Simulation summary

## bare monoclinic HfO2(001), Cl atom (bonded to Hf, and to 2 Hf of the surface) of intact adsorbed HfCl4, coverage 0.95 per nm²
HSE06 ΔSCF on r²SCAN+rVV10 geometries results
remark: not checked against measurements; the surface is metastable, as it has a lower form; partly dissociated, with a bond stretched by over 18%; a bond of the surface opens
chemical shift ΔEb of the chlorine 2p3/2 binding energy relative to chlorine bonded to hafnium in HfCl4 vapour: -1.11 eV